First-principles data

Sn8GePb7 (#81), -2.4% biaxial strain in the (110) plane / SCAN / calculated bandgap energy 0.00 eV